Relaxed structures from a DFT study of an ordered monolayer of the alkene C20H40 (Si-H* + R-CH=CH2 → Si-CH2CH2R*, R = octadecyl) on Si(110), with one H on each top Si atom

They can include metastable forms, forms that only their symmetry keeps from distorting, and reference structures, such as a clean host or a free molecule. Many lattices were held, and may come from another functional. Learned potentials proposed many of the starting structures, and made any amorphous part.

A slab (40 C, 88 H and 20 Si atoms), relaxed in rev-vdW-DF2 with the first 8 atoms held:
148
Lattice="7.6873 0 0 0 5.4358 0 0 0 54" pbc="T T F"
H 0 0.874 1
H 3.844 0.874 1
H 1.922 3.203 1
H 5.766 3.203 1
Si 0 0 2.214
Si 3.844 0 2.214
Si 1.922 4.077 2.214
Si 5.766 4.077 2.214
Si 0.001 1.356 4.138
Si 3.839 1.353 4.147
Si 5.761 2.721 4.135
Si 1.923 2.72 4.151
Si 3.825 0.009 6.088
Si 1.926 4.059 6.1
Si 5.754 4.087 6.053
Si 0.013 5.427 6.058
Si 5.759 2.674 7.929
Si 3.82 1.343 8.041
Si 0.019 1.37 7.962
Si 1.923 2.758 8.084
Si 5.753 4.041 9.803
Si 7.633 0.009 9.86
Si 3.857 5.406 9.972
Si 1.87 4.122 10.054
H 5.826 3.18 11.035
H 7.523 0.893 11.079
H 5.371 1.203 11.414
H 1.572 2.096 11.499
C 4.326 0.89 11.582
H 3.756 1.816 11.706
C 1.758 3.161 11.724
H 2.763 3.219 12.168
H 7.409 3.599 12.35
H 4.506 4.416 12.627
C 0.741 3.632 12.773
C 4.262 0.037 12.855
H 0.929 4.69 13.044
H 3.233 0.033 13.262
H 6.262 0.54 13.462
H 0.703 1.697 13.739
C 5.254 0.51 13.92
C 0.777 2.761 14.041
H 5.024 1.552 14.22
H 2.937 2.803 14.32
H 7.564 2.965 14.651
H 5.371 3.983 14.803
C 2.018 2.951 14.918
C 5.29 5.035 15.145
H 2.051 4.001 15.273
H 7.401 5.282 15.526
H 4.331 5.099 15.694
H 2.067 0.959 15.761
C 2.052 2.007 16.123
C 6.45 5.33 16.093
H 6.376 0.936 16.465
H 4.186 2.149 16.475
H 1.113 2.111 16.7
H 6.547 3.325 16.891
C 3.245 2.237 17.052
C 6.516 4.365 17.274
H 3.219 3.28 17.426
H 0.962 4.525 17.595
H 3.322 0.233 17.87
H 5.582 4.437 17.864
C 3.288 1.277 18.243
C 0.029 4.597 18.188
H 0.001 0.198 18.578
H 5.418 1.445 18.603
H 2.345 1.359 18.817
H 0.124 2.58 18.963
C 4.475 1.514 19.179
C 0.091 3.616 19.357
H 4.434 2.554 19.563
H 2.224 3.77 19.694
H 6.842 3.683 19.944
H 4.563 4.938 19.973
C 1.287 3.841 20.28
C 4.528 0.541 20.358
H 6.659 0.705 20.707
H 1.256 4.877 20.673
H 3.588 0.613 20.939
H 1.372 1.823 21.053
C 5.719 0.772 21.288
C 1.339 2.858 21.448
H 5.682 1.808 21.681
H 3.47 3.015 21.796
H 0.4 2.927 22.03
H 5.813 4.189 22.064
C 2.53 3.081 22.378
C 5.777 5.224 22.459
H 2.495 4.115 22.775
H 0.22 5.383 22.808
H 4.837 5.288 23.041
H 2.612 1.06 23.146
C 6.968 0.013 23.39
C 2.581 2.094 23.543
H 6.933 1.048 23.786
H 4.712 2.244 23.891
H 1.642 2.163 24.125
H 7.061 3.429 24.162
C 3.773 2.314 24.472
C 7.024 4.464 24.558
H 3.742 3.35 24.867
H 1.467 4.622 24.909
H 6.084 4.527 25.14
H 3.861 0.296 25.248
C 0.527 4.689 25.49
C 3.824 1.332 25.641
H 0.492 0.288 25.885
H 5.953 1.496 25.994
H 2.883 1.399 26.22
H 0.615 2.67 26.268
C 5.012 1.56 26.574
C 0.583 3.706 26.66
H 4.973 2.597 26.965
H 2.715 3.864 27.007
H 7.333 3.775 27.244
H 5.111 4.98 27.358
C 1.776 3.931 27.59
C 5.07 0.582 27.746
H 1.741 4.967 27.983
H 7.198 0.761 28.085
H 4.13 0.648 28.327
H 1.891 1.915 28.366
C 6.261 0.824 28.671
C 1.833 2.949 28.76
H 6.217 1.864 29.052
H 3.954 3.161 29.136
H 0.884 3 29.328
H 6.376 4.254 29.478
C 3.007 3.194 29.708
C 6.339 5.295 29.855
H 0.782 0.042 30.148
H 2.939 4.222 30.116
H 3.159 1.173 30.459
H 5.411 5.366 30.454
C 7.548 0.117 30.754
C 3.083 2.199 30.867
H 7.51 1.162 31.114
H 5.216 2.431 31.263
H 2.136 2.229 31.437
H 7.685 3.554 31.621
C 4.258 2.467 31.806
C 7.636 4.606 31.949
H 4.177 3.467 32.263
H 4.306 1.728 32.622
H 6.754 4.708 32.602
H 0.844 4.808 32.559

A slab (40 C, 88 H and 20 Si atoms), relaxed in rev-vdW-DF2 with the first 8 atoms held:
148
Lattice="-3.8437 5.4358 0 -3.8437 -5.4358 0 0 0 54" pbc="T T F"
H -3.844 -4.562 1
H -5.766 -2.233 1
H -1.922 -2.233 1
H -3.844 0.874 1
Si -5.766 -1.359 2.214
Si -1.922 -1.359 2.214
Si -3.844 0 2.214
Si 0 0 2.214
Si -3.844 -4.08 4.14
Si -1.923 -2.718 4.137
Si -3.845 1.356 4.14
Si -1.923 2.718 4.137
Si -5.765 -1.361 6.062
Si -1.921 -1.361 6.062
Si -7.686 0 6.068
Si -3.843 0 6.069
Si -3.845 -4.083 8.001
Si -3.845 1.354 8.002
Si -5.768 2.711 7.985
Si -1.924 2.711 7.985
Si -5.745 -1.318 9.867
Si -1.902 -1.318 9.867
Si -7.674 0.012 9.937
Si -3.83 0.013 9.939
H -5.725 -2.129 11.134
H -1.879 -2.129 11.134
H -3.301 -3.445 11.301
H -3.302 1.99 11.304
C -3.894 -4.351 11.514
C -3.894 1.084 11.518
H -4.932 1.442 11.623
H -1.088 1.444 11.619
H -6.299 -0.035 12.727
H -2.453 -0.035 12.73
C -7.263 0.492 12.849
C -3.418 0.491 12.853
H -4.131 -0.273 13.22
H -0.289 -0.272 13.216
H -2.553 -3.072 13.449
H -2.551 2.363 13.452
C -3.262 -3.813 13.871
C -3.261 1.623 13.874
H -4.224 -3.272 13.954
H -4.222 2.164 13.956
H -5.701 0.638 15.204
H -1.857 0.638 15.209
C -6.628 1.239 15.271
C -2.783 1.24 15.275
H -5.629 -2.309 15.577
H -1.788 -2.31 15.577
H -3.531 -4.844 15.771
H -3.53 0.594 15.776
C -2.533 -2.938 16.105
H -3.459 -2.331 16.123
C -2.532 2.501 16.107
H -3.457 3.108 16.122
H -4.983 -3.769 17.548
H -4.984 1.662 17.544
C -5.903 2.278 17.54
C -2.058 2.284 17.543
H -1.047 -1.253 17.665
H -4.888 -1.249 17.668
H -2.814 -3.739 18.104
H -2.814 1.703 18.108
C -1.796 -1.826 18.248
H -6.558 -1.206 18.221
H -2.716 -1.213 18.22
C -5.638 -1.82 18.25
H -4.243 -2.561 19.735
C -5.159 -1.941 19.696
H -4.131 -0.039 19.732
H -0.29 -0.044 19.725
H -4.243 2.87 19.731
C -5.16 3.488 19.693
H -5.914 -2.488 20.295
H -2.07 -2.494 20.292
C -4.887 -0.579 20.337
C -1.045 -0.585 20.332
H -5.802 0.04 20.284
H -1.961 0.033 20.278
H -3.367 -4.2 21.771
H -3.499 -1.281 21.844
C -4.41 -0.654 21.787
C -0.567 -0.659 21.78
H -3.366 1.241 21.783
H -3.5 4.151 21.839
H -5.035 1.345 22.337
H -1.193 1.342 22.325
C -4.127 -4.72 22.387
H -5.17 -1.179 22.399
H -1.327 -1.182 22.394
C -4.126 0.719 22.398
C -3.649 -4.779 23.837
H -2.588 -2.893 23.817
C -3.646 0.658 23.849
H -2.588 2.546 23.829
H -6.587 0.024 23.902
H -2.741 0.026 23.911
C -3.354 -3.403 24.434
H -4.258 -2.769 24.366
C -3.352 2.034 24.448
H -4.258 2.667 24.381
H -4.409 0.145 24.467
H -0.569 0.146 24.456
C -2.88 -3.459 25.885
H -5.658 -1.568 25.869
H -1.815 -1.575 25.869
C -2.875 1.982 25.899
H -5.82 1.342 25.953
H -1.971 1.349 25.967
H -3.485 -1.449 26.419
H -3.484 3.993 26.42
H -3.646 -3.969 26.502
C -2.582 -2.085 26.485
H -3.64 1.473 26.519
C -2.579 3.36 26.491
C -5.947 -2.117 27.943
C -2.108 -2.15 27.936
H -1.041 -0.267 27.928
H -4.89 -0.231 27.891
H -5.043 -2.75 28.018
H -5.05 2.649 27.999
H -6.559 -0.102 28.437
H -2.875 -2.662 28.55
C -1.808 -0.779 28.542
C -5.653 -0.731 28.519
H -2.71 -0.143 28.48
H -2.868 2.817 28.567
H -4.128 1.139 29.882
H -4.113 -4.399 29.981
C -1.332 -0.844 29.994
C -5.177 -0.745 29.973
H -4.267 -1.367 30.057
H -4.267 3.963 30.054
H -5.796 1.279 30.425
C -4.89 0.655 30.521
H -1.938 1.165 30.528
H -2.092 -1.361 30.611
H -5.937 -1.242 30.607
C -1.037 0.531 30.598
C -0.567 0.458 32.049
C -4.419 0.659 31.975
H -7.364 -0.184 32.144
H -3.527 0.027 32.104
H -4.164 1.677 32.313
H -4.15 -3.982 32.445
H -5.2 0.27 32.648
H -1.347 0.033 32.701

A slab (40 C, 88 H and 20 Si atoms), relaxed in rev-vdW-DF2 with the first 8 atoms held:
148
Lattice="7.6873 0 0 0 5.4358 0 0 0 54" pbc="T T F"
H 0 0.874 1
H 3.844 0.874 1
H 1.922 3.203 1
H 5.766 3.203 1
Si 0 0 2.214
Si 3.844 0 2.214
Si 1.922 4.077 2.214
Si 5.766 4.077 2.214
Si 7.683 1.357 4.137
Si 1.926 2.718 4.131
Si 5.762 2.722 4.147
Si 3.848 1.353 4.153
Si 1.935 4.09 6.041
Si 3.859 0.014 6.105
Si 5.755 4.06 6.091
Si 7.675 5.425 6.055
Si 1.93 2.692 7.92
Si 7.681 1.377 7.95
Si 3.851 1.342 8.075
Si 5.762 2.742 8.059
Si 0.044 0.018 9.847
Si 1.899 4.028 9.819
Si 5.798 4.131 9.988
Si 3.803 5.387 10.011
H 1.781 3.106 11.007
H 0.189 0.882 11.077
H 6.392 2.191 11.428
C 5.951 3.179 11.644
H 3.109 1.672 11.736
C 3.668 0.722 11.77
H 4.93 2.99 12.008
H 4.696 0.964 12.081
H 0.108 4.031 12.429
H 3.3 4.15 12.551
C 6.761 3.841 12.767
C 3.056 5.196 12.807
H 1.952 5.259 12.771
H 6.334 4.828 13.024
H 7.252 1.967 13.691
C 6.809 2.935 14.002
C 3.549 0.02 14.234
H 4.653 0.083 14.222
H 3.126 2.157 14.276
H 5.773 2.706 14.326
H 0.909 3.828 14.844
C 2.985 1.265 14.918
H 3.307 4.578 14.862
H 1.89 1.148 15.044
C 7.601 3.487 15.191
H 6.81 0.08 15.339
H 0.113 2.657 15.895
C 6.912 4.612 15.97
H 4.717 1.752 16.116
H 5.879 4.297 16.221
C 3.651 1.497 16.278
H 2.893 3.51 16.554
H 3.66 0.543 16.843
H 0.988 5.323 17.012
C 2.999 2.577 17.139
C 7.656 4.966 17.259
H 1.968 2.269 17.397
H 6.829 1.515 17.564
H 0.114 4.042 17.853
C 6.951 0.57 18.131
H 4.803 3.206 18.154
H 5.923 0.224 18.358
C 3.779 2.875 18.418
H 2.981 4.866 18.716
H 3.908 1.94 18.999
H 1.042 1.173 19.21
C 3.117 3.934 19.3
C 0.006 0.853 19.438
H 2.096 3.6 19.571
H 6.924 2.854 19.747
H 0.106 5.345 20.011
C 7.023 1.909 20.318
H 4.924 4.581 20.302
H 5.988 1.591 20.552
C 3.903 4.245 20.573
H 3.112 0.802 20.875
H 4.04 3.313 21.156
H 1.131 2.486 21.382
C 3.239 5.302 21.455
C 0.093 2.179 21.619
H 2.214 4.972 21.716
H 7.028 4.187 21.926
H 0.186 1.235 22.191
H 5.045 0.49 22.474
C 7.129 3.245 22.501
C 4.018 0.164 22.735
H 6.095 2.935 22.749
H 3.246 2.164 23.042
H 4.14 4.664 23.315
H 1.249 3.829 23.541
C 3.36 1.224 23.618
C 0.214 3.519 23.791
H 2.33 0.903 23.872
H 7.15 0.09 24.104
H 0.317 2.577 24.365
H 5.165 1.829 24.651
C 7.255 4.584 24.678
C 4.135 1.508 24.904
H 6.222 4.273 24.932
H 3.368 3.508 25.221
H 4.249 0.567 25.478
H 1.379 5.17 25.712
C 3.479 2.566 25.792
H 2.449 2.246 26.045
C 0.346 4.859 25.966
H 7.288 1.432 26.281
H 0.45 3.917 26.539
H 5.288 3.16 26.825
C 7.387 0.487 26.852
H 6.351 0.179 27.099
C 4.257 2.842 27.079
H 3.491 4.841 27.405
H 4.37 1.897 27.648
H 1.504 1.066 27.903
C 3.608 3.897 27.974
C 0.468 0.756 28.146
H 2.58 3.576 28.235
H 7.42 2.767 28.463
H 0.566 5.248 28.718
C 7.503 1.819 29.03
H 5.424 4.488 28.991
H 6.461 1.516 29.257
C 4.396 4.171 29.254
H 3.644 0.739 29.586
H 4.51 3.227 29.821
H 1.608 2.374 30.113
C 3.754 5.228 30.153
C 0.564 2.077 30.338
H 2.723 4.915 30.41
H 7.512 4.086 30.627
H 0.64 1.132 30.913
H 5.568 0.371 31.178
C 7.594 3.148 31.208
C 4.537 0.066 31.438
H 6.556 2.845 31.435
H 3.783 2.087 31.763
H 4.637 4.561 32.012
C 3.886 1.136 32.313
H 1.693 3.749 32.311
C 0.661 3.417 32.51
H 2.875 0.831 32.628
H 0.722 2.506 33.128
H 0.167 4.198 33.11
H 4.476 1.338 33.221

A slab (40 C, 92 H and 30 Si atoms), relaxed in rev-vdW-DF2 with the first 12 atoms held:
162
Lattice="11.531 0 0 0 5.4358 0 0 0 54" pbc="T T F"
H 0 0.874 1
H 3.844 0.874 1
H 7.687 0.874 1
H 1.922 3.203 1
H 5.766 3.203 1
H 9.609 3.203 1
Si 0 0 2.214
Si 3.844 0 2.214
Si 7.687 0 2.214
Si 1.922 4.077 2.214
Si 5.766 4.077 2.214
Si 9.609 4.077 2.214
Si -0.001 1.355 4.14
Si 3.843 1.359 4.13
Si 7.688 1.356 4.147
Si 1.919 2.72 4.149
Si 5.766 2.72 4.138
Si 9.61 2.721 4.139
Si 3.838 5.434 6.047
Si 0.005 0.006 6.073
Si 1.92 4.075 6.085
Si 5.768 4.072 6.066
Si 9.608 4.076 6.066
Si 7.687 5.432 6.078
Si 7.684 1.313 8.037
Si 0.012 1.384 7.989
Si 3.83 1.372 7.951
Si 5.772 2.69 7.977
Si 9.594 2.695 7.976
Si 1.927 2.768 8.056
Si 3.872 0.019 9.857
Si 11.503 0.01 9.89
Si 5.749 4.052 9.884
Si 9.619 4.058 9.879
Si 1.921 4.136 10.018
Si 7.68 5.384 9.988
H 4.04 0.972 11.011
H 11.364 0.866 11.126
H 5.648 3.194 11.122
H 9.737 3.179 11.099
H 1.104 2.318 11.489
C 7.671 0.91 11.637
H 8.435 1.703 11.572
C 1.853 3.114 11.639
H 6.696 1.422 11.737
H 2.83 2.608 11.751
H 2.553 0.289 12.366
H 0.528 4.381 12.828
H 8.888 4.925 12.755
C 7.922 0.02 12.865
C 1.53 3.915 12.913
H 7.146 4.667 12.918
H 3.585 4.526 13.143
C 2.577 4.99 13.189
H 9.152 2.479 13.493
H 3.638 1.983 13.793
H 1.468 3.217 13.77
C 7.938 0.809 14.182
H 10.072 1.175 14.259
H 6.998 1.391 14.264
C 9.13 1.758 14.332
C 2.443 0.322 14.501
H 1.475 0.863 14.517
H 4.551 0.755 14.67
C 3.595 1.315 14.676
H 7.937 0.099 15.031
H 10.307 4.202 14.974
H 4.721 3.801 15.186
H 2.418 5.058 15.357
C 9.105 2.531 15.651
H 8.157 3.102 15.713
H 11.231 2.927 15.779
C 10.279 3.494 15.826
C 3.518 2.165 15.942
H 2.563 2.728 15.95
H 5.637 2.578 16.074
C 4.685 3.145 16.078
H 11.404 0.524 16.462
H 9.085 1.818 16.498
H 5.825 0.203 16.6
H 3.486 1.506 16.83
C 10.22 4.279 17.138
H 9.263 4.837 17.184
C 4.614 4.002 17.341
H 3.662 4.569 17.348
H 0.807 4.698 17.275
C 11.381 5.256 17.317
H 6.734 4.41 17.486
C 5.782 4.977 17.487
H 0.977 2.283 17.929
H 6.919 2.031 18.024
H 10.198 3.572 17.99
H 4.575 3.341 18.229
C 11.319 0.614 18.622
H 1.908 1.025 18.748
H 10.364 1.176 18.664
C 5.704 0.393 18.754
H 4.751 0.96 18.756
C 0.954 1.588 18.79
H 7.822 0.803 18.917
C 6.869 1.369 18.91
H 2.091 4.057 19.38
H 8.003 3.856 19.455
H 11.295 5.35 19.48
H 5.659 5.166 19.639
C 0.901 2.392 20.088
H 11.478 2.956 20.131
C 6.78 2.221 20.176
H 3.023 2.804 20.209
H 5.828 2.789 20.17
C 2.068 3.367 20.246
C 7.947 3.194 20.341
H 8.898 2.624 20.352
H 3.21 0.403 20.844
H 9.091 0.236 20.892
H 0.882 1.699 20.951
H 6.727 1.558 21.061
C 2.009 4.178 21.54
C 7.855 4.045 21.607
H 6.907 4.62 21.597
H 1.056 4.743 21.571
H 4.13 4.586 21.684
C 3.176 5.15 21.71
H 9.975 4.43 21.785
C 9.029 5.008 21.776
H 10.227 2.011 22.33
H 4.312 2.183 22.31
H 1.978 3.487 22.404
H 7.794 3.381 22.491
C 8.947 0.421 23.045
C 3.104 0.527 23.003
H 8.011 1.015 23.03
H 2.153 1.095 23.024
H 5.227 0.924 23.146
H 11.072 0.76 23.249
C 10.14 1.359 23.221
C 4.276 1.493 23.175
H 11.351 3.797 23.729
H 5.419 3.964 23.769
H 8.868 5.192 23.926
H 3.064 5.273 23.869
C 10.068 2.23 24.476
C 4.215 2.307 24.469
H 9.141 2.836 24.451
H 3.266 2.877 24.498
H 0.667 2.544 24.641
H 6.34 2.703 24.597
C 11.276 3.156 24.627
C 5.39 3.272 24.633
H 6.571 0.308 25.233
H 4.183 1.618 25.335
H 9.985 1.584 25.371
C 11.223 4.029 25.88
C 5.339 4.082 25.929
H 0.56 4.706 25.939
H 10.313 4.651 25.891
H 4.391 4.651 25.962
H 7.475 4.485 26.103
C 6.521 5.039 26.08
H 5.308 3.388 26.789
H 11.214 3.413 26.794
H 6.454 0.195 27.006

A slab (40 C, 92 H and 30 Si atoms), relaxed in rev-vdW-DF2 with the first 12 atoms held:
162
Lattice="-7.6873 5.4358 0 -3.8437 -5.4358 0 0 0 54" pbc="T T F"
H -3.844 -4.562 1
H -5.766 -2.233 1
H -1.922 -2.233 1
H -7.687 0.874 1
H -3.844 0.874 1
H -5.766 3.203 1
Si -5.766 -1.359 2.214
Si -1.922 -1.359 2.214
Si -7.687 0 2.214
Si -3.844 0 2.214
Si 0 0 2.214
Si -5.766 4.077 2.214
Si -3.846 -4.079 4.137
Si -5.766 -2.713 4.138
Si -1.924 -2.714 4.149
Si -7.69 1.359 4.14
Si -3.841 1.356 4.136
Si -5.765 2.717 4.137
Si -1.924 -1.369 6.092
Si -5.767 -1.35 6.061
Si -7.692 0.008 6.072
Si -3.84 0.003 6.063
Si -0.002 -0.005 6.059
Si -5.766 4.072 6.063
Si -3.852 -4.078 7.976
Si -5.764 -2.711 7.981
Si -1.931 -2.711 8.046
Si -7.692 1.358 8.009
Si -3.835 1.353 7.99
Si -5.764 2.717 7.992
Si -9.638 -1.317 9.887
Si -5.721 -1.346 9.897
Si -7.668 -0.034 9.918
Si -3.826 0.034 9.937
Si -0.052 -0.005 9.887
Si -1.953 -1.39 10.013
H -3.872 -4.531 11.089
H -5.674 -2.219 11.126
H -7.639 0.837 11.147
H -4.138 2.182 11.127
H -5.85 3.239 11.105
H -9.459 1.943 11.343
C -3.83 1.181 11.467
C -1.942 -2.444 11.637
H -2.778 1.298 11.784
H -2.964 -2.413 12.063
H -7.599 3.497 12.238
H -5.762 0.91 12.413
H -1.576 0.023 12.594
C -4.695 0.748 12.658
C -8.599 3.416 12.699
H -4.589 -0.34 12.841
H -7.669 -2.038 13.024
C -1.273 -0.698 13.374
H -10.793 0.08 13.541
H -8.509 2.618 13.463
H -5.455 3.342 13.718
H -4.733 -3.473 13.934
C -4.332 1.492 13.949
C -4.408 3.02 13.887
H -2.168 -0.845 14.009
C -0.151 -0.054 14.191
H -3.302 1.209 14.229
H -7.246 0.157 14.309
C -4.412 -4.134 14.767
H -4.981 1.132 14.769
H -2.436 -3.268 14.955
H -7.525 4.706 15.01
H -8.811 0.08 15.133
C -7.702 -1.782 15.165
C -7.759 -0.255 15.202
H -6.652 -2.104 15.294
H -4.115 -1.419 15.301
H -5.307 -4.272 15.404
C -3.335 -3.421 15.583
H -6.746 2.303 15.691
H -8.249 -2.185 16.039
C -3.802 -2.074 16.14
H -3.017 -4.072 16.421
H -1.832 -1.205 16.368
H -6.06 -0.005 16.515
C -7.119 0.314 16.471
C -7.194 1.836 16.59
H -8.253 2.153 16.599
H -3.51 0.649 16.694
H -4.71 -2.228 16.755
C -2.743 -1.356 16.978
H -9.994 -1.064 17.096
H -7.605 -0.142 17.356
C -3.207 -0.008 17.533
H -2.439 -2.011 17.819
H -1.227 0.837 17.762
H -5.431 2.058 17.826
C -6.493 2.368 17.842
C -6.577 3.887 17.996
H -7.639 4.195 18.03
H -6.722 -2.72 18.061
H -4.118 -0.156 18.145
C -2.143 0.703 18.371
H -9.366 0.981 18.494
H -6.933 1.886 18.738
C -6.435 -3.374 18.909
H -4.448 -2.547 19.142
H -8.638 -1.33 19.205
C -9.701 -1.024 19.239
H -1.849 0.053 19.219
H -6.086 -0.654 19.441
C -9.787 0.495 19.396
H -10.85 0.8 19.434
H -3.509 1.932 19.515
C -5.366 -2.673 19.749
H -8.743 3.027 19.886
H -6.282 3.926 20.14
C -5.803 -1.31 20.288
H -3.81 -0.499 20.521
H -5.08 -3.327 20.597
H -8 0.717 20.596
C -9.063 1.021 20.636
H -2.528 -2.594 20.845
H -5.434 1.404 20.825
C -9.152 2.54 20.794
H -6.721 -1.434 20.895
C -4.728 -0.619 21.128
H -0.421 -0.355 21.286
H -9.484 0.534 21.538
C -5.158 0.743 21.671
H -3.167 1.559 21.917
H -4.448 -1.278 21.974
H -7.348 2.776 21.964
C -8.414 3.069 22.024
H -8.651 -1.989 22.223
C -0.826 -0.85 22.191
H -1.891 -0.556 22.245
H -6.08 0.623 22.273
C -4.087 1.43 22.52
H -3.645 -3.747 22.689
H -8.812 2.574 22.931
C -4.527 2.787 23.069
H -6.384 -1.825 23.329
H -10.557 -0.623 23.364
H -3.806 0.767 23.362
C -7.777 5.108 23.425
C -4.029 -4.247 23.6
H -8.039 0.053 23.579
H -5.092 -3.954 23.681
H -5.449 2.656 23.669
C -7.311 -1.949 23.921
H -3.024 -1.675 24.103
H -8.179 4.61 24.329
C -7.768 -0.586 24.441
H -5.785 0.282 24.737
H -9.888 1.437 24.727
C -3.267 -3.722 24.819
H -7.041 -2.599 24.777
C -3.392 -2.208 24.996
H -8.697 -0.717 25.026
H -4.441 -1.913 25.148
C -6.722 0.129 25.297
H -7.08 1.117 25.629
H -3.636 -4.235 25.726
H -2.812 -1.849 25.861
H -6.478 -0.458 26.198

A slab (40 C, 92 H and 30 Si atoms), relaxed in rev-vdW-DF2 with the first 12 atoms held:
162
Lattice="11.531 0 0 0 5.4358 0 0 0 54" pbc="T T F"
H 0 0.874 1
H 3.844 0.874 1
H 7.687 0.874 1
H 1.922 3.203 1
H 5.766 3.203 1
H 9.609 3.203 1
Si 0 0 2.214
Si 3.844 0 2.214
Si 7.687 0 2.214
Si 1.922 4.077 2.214
Si 5.766 4.077 2.214
Si 9.609 4.077 2.214
Si 0.001 1.358 4.135
Si 3.844 1.355 4.14
Si 7.685 1.357 4.144
Si 1.924 2.721 4.148
Si 5.763 2.721 4.14
Si 9.608 2.719 4.134
Si 0.005 0.001 6.059
Si 3.842 0.004 6.072
Si 1.923 4.078 6.083
Si 5.768 4.071 6.072
Si 9.606 4.076 6.055
Si 7.684 5.434 6.074
Si 7.689 1.312 8.034
Si 0.012 1.375 7.97
Si 3.831 1.383 7.985
Si 5.777 2.703 7.995
Si 9.601 2.692 7.957
Si 1.92 2.761 8.045
Si 3.84 0.028 9.897
Si 11.505 0.006 9.871
Si 9.627 4.043 9.864
Si 5.736 4.086 9.896
Si 1.914 4.12 10.002
Si 7.697 5.384 9.985
H 3.931 0.905 11.124
H 11.379 0.889 11.088
H 9.763 3.145 11.066
H 5.618 3.217 11.125
H 7.124 1.905 11.393
C 7.72 0.997 11.585
H 1.16 2.356 11.588
H 8.762 1.334 11.747
C 1.9 3.171 11.664
H 2.887 2.69 11.799
H 7.898 3.71 12.407
H 6.135 0.014 12.709
H 0.603 4.561 12.728
C 7.203 0.28 12.838
C 1.589 4.076 12.868
H 2.328 4.899 12.914
C 8.016 4.476 13.194
H 9.091 4.748 13.192
H 0.434 1.592 13.57
H 7.244 0.979 13.693
H 5.996 2.706 13.756
C 1.584 3.327 14.209
H 2.543 2.783 14.323
H 10.993 2.895 14.272
C 0.42 2.346 14.38
C 7.666 3.856 14.544
H 8.393 3.044 14.746
C 6.254 3.269 14.673
H 5.5 4.074 14.759
H 1.549 4.066 15.033
H 4.712 0.952 15.108
H 10.826 5.335 15.119
H 7.822 4.604 15.344
C 0.452 1.626 15.731
H 1.413 1.082 15.824
H 7.034 1.639 15.843
C 10.831 0.642 15.941
H 9.865 1.182 15.866
C 6.178 2.343 15.889
C 4.9 1.521 16.041
H 4.028 2.189 16.177
H 0.447 2.375 16.547
H 3.591 4.501 16.541
H 9.737 3.642 16.646
H 6.342 2.938 16.809
H 5.897 5.349 17.082
C 5.006 0.557 17.224
C 10.901 5.345 17.284
H 0.335 4.804 17.351
H 8.789 4.904 17.44
C 3.782 5.107 17.448
C 9.752 4.357 17.491
H 2.885 0.306 17.585
H 2.548 2.656 18.016
H 10.908 0.649 18.108
H 5.205 1.14 18.145
H 8.622 1.911 18.081
H 4.847 3.563 18.528
C 3.94 4.186 18.659
C 9.811 3.572 18.8
H 10.766 3.011 18.851
H 7.689 3.162 18.909
C 2.737 3.279 18.912
C 8.641 2.596 18.951
H 1.83 3.9 19.045
H 7.472 0.132 19.506
H 1.531 0.837 19.485
H 4.13 4.802 19.56
H 9.821 4.272 19.659
H 3.822 1.758 20.008
C 2.909 2.374 20.133
C 8.681 1.775 20.239
H 9.629 1.202 20.279
C 7.503 0.809 20.383
H 6.554 1.381 20.355
C 1.711 1.46 20.383
H 0.8 2.078 20.508
H 0.487 4.467 20.937
H 3.089 2.999 21.029
H 6.337 3.768 20.964
H 8.702 2.457 21.111
H 2.782 5.369 21.486
C 1.871 0.554 21.604
H 8.505 4.844 21.691
C 7.557 5.416 21.667
C 6.383 4.45 21.835
H 5.432 5.02 21.824
C 0.663 5.084 21.84
H 11.288 0.274 21.958
H 10.908 2.69 22.375
H 7.593 0.663 22.538
H 2.047 1.177 22.503
H 5.245 1.972 22.452
H 1.696 3.526 22.935
H 7.417 3.059 23.129
C 6.467 3.629 23.123
C 0.801 4.168 23.057
C 5.298 2.662 23.317
H 4.347 3.231 23.308
C 11.101 3.29 23.285
H 10.211 3.938 23.413
H 9.765 0.921 23.775
H 4.169 0.188 23.949
H 6.522 4.315 23.991
H 0.99 4.781 23.959
H 0.562 1.691 24.356
C 11.215 2.354 24.488
H 6.34 1.282 24.619
C 5.389 1.851 24.61
C 9.963 1.5 24.697
C 4.221 0.884 24.809
H 3.269 1.452 24.796
H 9.09 2.168 24.829
H 11.415 2.945 25.403
H 5.441 2.543 25.473
H 3.071 3.839 25.458
H 10.929 5.307 25.779
C 10.067 0.549 25.888
H 9.163 5.362 25.993
C 4.308 0.082 26.107
H 5.26 4.955 26.122
C 3.136 4.554 26.295
H 2.178 5.102 26.335
H 10.203 1.107 26.829
H 4.355 0.782 26.962
H 3.228 3.974 27.226
